Calculated properties

- hexagonal BaAu3Ga2 (No. 191), on the lattice of BaPd3Ga2: PBEsol ρ × λ parallel to the c axis 8.967 10⁻¹⁶ Ω m²
- tetragonal Sc3RuAg2 (No. 123), on the lattice of Sc3RuPt2: PBEsol ρ × λ parallel to the c axis 8.705 10⁻¹⁶ Ω m²
- IrCuGa4 (I422): r²SCAN ρ × λ parallel to the c axis 13.23 10⁻¹⁶ Ω m²
- Zr3AgZn2 (P4/mmm): PBEsol ρ × λ parallel to the c axis 20.77 10⁻¹⁶ Ω m²
- tetragonal ZrNb2Mo3 (No. 123): r²SCAN ρ × λ parallel to the c axis 8.973 10⁻¹⁶ Ω m²
- tetragonal PdNiGe (No. 129), -0.5% uniaxial strain along [001]: r²SCAN ρ × λ parallel to the c axis 29.69 10⁻¹⁶ Ω m², strain-induced change in total energy 0.214 meV per atom, uniaxial stress (+ tensile, − compressive) -1.063 GPa
- trigonal BaLuPd2P2 (No. 164), on the lattice of BaLaPd2P2: r²SCAN ρ × λ parallel to the c axis 2327 10⁻¹⁶ Ω m²
- ScRhCuSi2 (I-4m2): r²SCAN ρ × λ parallel to the c axis 7.162 10⁻¹⁶ Ω m²
- rhombohedral Au3Cu2Sn (No. 155): PBEsol ρ × λ parallel to the c axis 10.63 10⁻¹⁶ Ω m²
- Ca5Ga (P4/mmm): r²SCAN ρ × λ parallel to the c axis 16.86 10⁻¹⁶ Ω m²
- hexagonal Ga5Si (No. 189): PBEsol (remark: doubtful) ρ × λ parallel to the c axis 5.186 10⁻¹⁶ Ω m²
- tetragonal LaCuSb (No. 109): r²SCAN ρ × λ parallel to the c axis 33.03 10⁻¹⁶ Ω m²
- rhombohedral RuCuAl2 (No. 160), on the lattice of AgCuAl2: PBEsol ρ × λ parallel to the c axis 8.461 10⁻¹⁶ Ω m²
- rhombohedral HfZrCSe (No. 160): r²SCAN ρ × λ parallel to the c axis 140.6 10⁻¹⁶ Ω m²
- hexagonal LuRh3B2 (No. 191): r²SCAN ρ × λ parallel to the c axis 5.655 10⁻¹⁶ Ω m²
- tetragonal MgSc3Cu2 (No. 123), on the lattice of MgSc3Ru2: r²SCAN ρ × λ parallel to the c axis 15.39 10⁻¹⁶ Ω m²
- AlB2-type vanadium diboride: PBEsol ρ × λ parallel to the c axis 6.279 10⁻¹⁶ Ω m²
- hexagonal YCu2Ga3 (No. 191): r²SCAN ρ × λ parallel to the c axis 16.18 10⁻¹⁶ Ω m²
- tetragonal BaZn2GaGe (No. 119), on the lattice of BaAu2GaGe: r²SCAN ρ × λ parallel to the c axis 21.79 10⁻¹⁶ Ω m²
- tetragonal Ti2Se (No. 129), on the lattice of Zr2Se: r²SCAN ρ × λ parallel to the c axis 1084 10⁻¹⁶ Ω m²
- CaPtLi2 (P4/mmm): r²SCAN ρ × λ parallel to the c axis 12.99 10⁻¹⁶ Ω m²
- tetragonal LaPtGe2Si (No. 107): r²SCAN ρ × λ parallel to the c axis 40.28 10⁻¹⁶ Ω m²
- tetragonal Sc2ZrAlN (No. 123): r²SCAN ρ × λ parallel to the c axis 12.81 10⁻¹⁶ Ω m²
- tetragonal TaZnSi2 (No. 123): r²SCAN ρ × λ parallel to the c axis 5.957 10⁻¹⁶ Ω m²
- tetragonal LaRuIrB2 (No. 119), on the lattice of LaRuCoB2: r²SCAN ρ × λ parallel to the c axis 17.31 10⁻¹⁶ Ω m²
- hexagonal Au2Cu3In (No. 187), on the lattice of Au2Ag3In: PBEsol (remark: doubtful: a control may not isolate what it is meant to, or may not be quite as described) ρ × λ parallel to the c axis 14.32 10⁻¹⁶ Ω m²
- tetragonal TaMo2 (No. 129): PBEsol ρ × λ parallel to the c axis 11.65 10⁻¹⁶ Ω m²
- rhombohedral La2RuLi3 (No. 166): PBEsol ρ × λ parallel to the c axis 17.76 10⁻¹⁶ Ω m²
- trigonal CoAuIn3 (No. 156), at 9 GPa: PBEsol ρ × λ parallel to the c axis 30.16 10⁻¹⁶ Ω m²
- tetragonal ScAlSi (No. 109): r²SCAN ρ × λ parallel to the c axis 61.00 10⁻¹⁶ Ω m²
- hexagonal ZrVB4 (No. 191): PBEsol ρ × λ parallel to the c axis 11.61 10⁻¹⁶ Ω m²
- tetragonal ordered Hf0.5Zr1.5P (No. 107): r²SCAN ρ × λ parallel to the c axis 21.65 10⁻¹⁶ Ω m²